{"formula": "SiTe", "sg": "R-3m", "xc": "optB86b-vdW", "remark": "doubtful", "density of states within about 0.4 eV of the Fermi level [states/eV per atom]": 0.259}
{"formula": "titanium zirconium molybdenum carbide Ti2Zr2MoC5", "sg": "R3m", "case": "Sc atom occupying a Zr lattice site (site 1 of 2), 1 in 8", "xc": "r2SCAN", "density of states within about 0.4 eV of the Fermi level [states/eV per atom]": 0.226}
{"formula": "MnPdAl2 intermetallic", "sg": "P4/mmm", "case": "neutral Al-on-Mn antisite defect, 32-atom cell", "xc": "MGGAC", "density of states within about 0.4 eV of the Fermi level [states/eV per atom]": 0.334, "spin polarisation near the Fermi level [%]": -6.69, "net spin moment of the cell [μB]": 21.5, "largest spin moment on one atom [μB]": 3.360}
{"formula": "ScIr2In intermetallic", "sg": "Fm-3m", "case": "neutral Sc-on-In antisite defect, 32-atom cell", "xc": "r²SCAN+SOC", "remark": "doubtful: the average over energy may be far from the value at the Fermi level itself, and can even change the other way", "density of states within about 0.4 eV of the Fermi level [states/eV per atom]": 0.255}
{"formula": "TiTaNb intermetallic", "sg": "P3m1", "case": "W atom occupying a Ti lattice site, 1 in 9", "xc": "r²SCAN+SOC", "density of states within about 0.4 eV of the Fermi level [states/eV per atom]": 1.350}
{"formula": "niobium tungsten molybdenum carbide NbW3Mo2C3", "sg": "P3m1", "case": "Mn atom occupying a Nb lattice site, 1 in 4", "xc": "mBEEF", "density of states within about 0.4 eV of the Fermi level [states/eV per atom]": 0.456}
{"formula": "PtAg15 intermetallic", "sg": "P-6m2", "case": "neutral vacancy on the Ag sublattice (site 1 of 5), 32-atom cell", "xc": "PBEsol", "density of states within about 0.4 eV of the Fermi level [states/eV per atom]": 0.301}
{"formula": "Rh3Ga4", "sg": "R-3m", "case": "neutral Rh vacancy (11-fold site), 28-atom cell", "xc": "r²SCAN+SOC", "density of states within about 0.4 eV of the Fermi level [states/eV per atom]": 0.378}
{"formula": "W2B", "sg": "I4/mcm", "case": "N substituting for B, 1 in 8", "xc": "r²SCAN+SOC", "density of states within about 0.4 eV of the Fermi level [states/eV per atom]": 0.484}
{"formula": "TaVSi2As2", "sg": "P4mm", "case": "Zr atom occupying a vanadium lattice site, 1 in 4", "xc": "r2SCAN", "density of states within about 0.4 eV of the Fermi level [states/eV per atom]": 0.257}
{"formula": "Rh2Sb", "sg": "Pnma", "case": "neutral Sb-on-Rh antisite (site 2 of 2), 24-atom cell", "xc": "OFR2", "density of states within about 0.4 eV of the Fermi level [states/eV per atom]": 0.530}
{"formula": "ScZr4Se8", "sg": "R-3m", "case": "neutral Sc interstitial, 26-atom cell", "xc": "EV93", "density of states within about 0.4 eV of the Fermi level [states/eV per atom]": 0.492}
{"formula": "lanthanum aluminum iodide La3Al2I2", "sg": "P-1", "xc": "r2SCAN", "density of states within about 0.4 eV of the Fermi level [states/eV per atom]": 0.603}
{"formula": "niobium molybdenum silicide Nb5Mo5Si6", "sg": "P1", "case": "neutral N at an interstitial site, 32-atom cell", "xc": "HSE12s", "density of states within about 0.4 eV of the Fermi level [states/eV per atom]": 0.461}
{"formula": "Lu5Si3O", "sg": "Fmmm", "xc": "OFR2", "density of states within about 0.4 eV of the Fermi level [states/eV per atom]": 0.579}
{"formula": "ordered Ti2CGe0.5Sn0.5", "sg": "P-6m2", "case": "In atom occupying a Sn lattice site, 1 in 4", "xc": "BEEF-vdW", "density of states within about 0.4 eV of the Fermi level [states/eV per atom]": 0.450}